According to PBEsol, a thin (100)-oriented layer of ordered Hf$_{0.5}$Zr$_{0.5}$Si (about 11 Å thick (on the ordered crystal's own axes), with Ta for the outermost Zr) has a mean density of states in a window of roughly ±0.2 eV centred on E$_{F}$ of 0.428 states/eV per atom.

At the LAK level, ordered Mg$_{0.8}$Cd$_{0.2}$Se in #160 shows a calculated bandgap energy of 2.52 eV.

At the PBE level, the (11$\bar{2}$0) surface plane of O3-TiNaO$_{2}$ (6.0 Å film) shows a mean density of states in a window of roughly ±0.2 eV centred on E$_{F}$ of 0.500 states/eV per atom.

According to PBE, Nb$_{2}$VTaO$_{10}$ in #6 has a CBM effective mass of 1.69 mₑ.

At the PBE level, SnGe in R-3m shows an atomic volume of 30.6 A^3/atom.

According to PBEsol, the (001) surface plane of ordered MnSi$_{0.5}$Ge$_{0.5}$ in #4 (13.8 Å film) has a WF of 4.33 eV.

At the PBE level, a Re$_{Mo}$ center in Co$_{6}$MoTa in #123 (1 in 4) (remark: doubtful) shows a total spin magnetic moment of the cell of 6.318 μB.

At the PBE+D3(BJ) level, a Bi$_{Se}$ center (site 1 of 3) in Sb$_{2}$As$_{2}$Se$_{3}$Te$_{3}$ in #8 (1 in 9) shows a substitution energy E$_{sub}$ of 1.47 eV.

At the r²SCAN+rVV10 level, the (010) surface plane of HfTi$_{2}$CN$_{2}$ in #71 (8.8 Å film) shows a mean density of states in a window of roughly ±0.2 eV centred on E$_{F}$ of 0.307 states/eV per atom.

At the PBE level, the (100) surface of InGaAlAs3 in Imm2 (8.2 Å film) shows an electron affinity of 4.01 eV.

According to PBE, the (100) surface plane of VNb in #65 (8.0 Å film) has a mean density of states in a window of roughly ±0.2 eV centred on E$_{F}$ of 1.286 states/eV per atom.

At the PBE level, the (100) surface plane of VZrSi in #129 (9.2 Å film) shows a mean density of states in a window of roughly ±0.2 eV centred on E$_{F}$ of 0.875 states/eV per atom.

At the PBEsol level, GaIn$_{2}$PAs$_{2}$ in #8 shows an a of 13.74 Å, a b of 4.146 Å, a unit-cell parameter c of 5.885 Å, a theoretical density of 5.258 g/cm3, a nearest-neighbor distance averaged over all atoms of 2.456 Å and an average bond length from Ga to its 4 closest atoms of 2.442 Å.

At the PBE level, NiCdO$_{2}$ in #156 shows a magnetic moment of 0.50 μB per atom.

At the LDA level, the (11$\bar{2}$0) surface plane of ordered HgS$_{0.5}$Te$_{0.5}$ in #160 (6.5 Å film) shows an ionisation energy of 5.34 eV.

According to HSE06@PBE, CdSbS2Br in C2/m has a calculated bandgap energy of 2.32 eV.

At the PBEsol level, the (0001) surface plane of hexagonal lanthanum oxide in #164 (12.1 Å film) shows an ionisation energy of 5.55 eV.

At the PBEsol level, a V$_{Ni}^{0}$ center (site 2 of 2) in Ni$_{3}$CoSi$_{8}$ in #47 (24-atom cell, from the pure elements) shows an E$_{form}$ of 2.60 eV.

According to PBE, the (001) surface of NaIn in Fd-3m (3.7 Å film) has a WF of 2.83 eV.

At the PBEsol level, a Li$_{Co}$ center in a sheet of cobalt chloride (14.3% Li) shows a total spin magnetic moment of the cell of 19 μB and a maximum local spin moment of 2.501 μB.

At the PBE level, YScAl4N6 in Cm shows a theoretical density of 4.417 g/cm3, a nearest-neighbor distance averaged over all atoms of 2.077 Å, an a of 15.81 Å, a b of 3.044 Å, a unit-cell parameter c of 5.389 Å and a β (conventional cell) of 109.1 °.

According to PBE+D3(BJ), a two-dimensional crystal of ordered FeSe$_{0.25}$Te$_{0.75}$ in #38 (1 layer) (remark: doubtful) has a mean density of states in a window of roughly ±0.2 eV centred on E$_{F}$ of 0.456 states/eV per atom and a spin polarization around the Fermi energy of -7.25 %.

At the PBEsol level, the (10$\bar{1}$1) surface plane of Ni$_{3}$Fe$_{2}$ in #166 (8.5 Å film) shows a calculated bandgap energy of 0.00 eV.

At the PBEsol level, HgMgCd$_{2}$S$_{2}$Se$_{2}$ in #6 shows an atomic volume of 26.1 A^3/atom.

According to PBE, the (110) surface plane of rock-salt cesium chloride in #225 (7.5 Å film) has a surface formation energy of 0.19 J/m².

At the PBEsol level, N substituting for O (next to 2 Ir and 1 Ti) in TiIrO4 in Cmmm (1 in 16) shows a mean density of states in a window of roughly ±0.4 eV centred on E$_{F}$ of 0.361 states/eV per atom.

At the WC level, the (001) surface of rock-salt YBi in Fm-3m (9.5 Å film) shows a mean density of states in a window of roughly ±0.2 eV centred on E$_{F}$ of 0.146 states/eV per atom.

According to PBE, the (10$\bar{1}$0) surface plane of ordered Mg$_{0.5}$Zn$_{0.5}$O in #166 (5.3 Å film) has an electron affinity of 3.80 eV.

According to LDA, the (100) surface plane of ScSrSi$_{4}$ in #119 (6.3 Å film) (remark: doubtful: it includes the strain energy of another functional's geometry) has a surface formation energy of 0.97 J/m².

According to PBEsol, the (010) surface plane of SnSi$_{2}$Ge$_{3}$ in #44 (12.1 Å film, hydrogen-capped) has a surface formation energy with respect to the bulk and H$_{2}$ molecules of 0.273 J/m².

At the PBEsol level, indium in #229 shows a DOS at the Fermi level of 0.471 states/eV per atom and an average Fermi velocity of 14.46 10⁵ m/s.

According to PET-OMAD-S (machine-learned potential), the (010) surface plane of PdTiSi$_{2}$ in #11 (5.3 Å film) has a surface formation energy of 1.44 J/m².